Computed values

Formula	Symmetry	Theory	Remark	Magnetic moment [μB per atom]
titanium dibromide (TiBr2)	P-3m1, no. 164	r²SCAN+D3	in its own antiferromagnetic order	0.00
ZnEuGeS4	Fddd, no. 70	DFT (LDA)	in its own antiferromagnetic order	0.00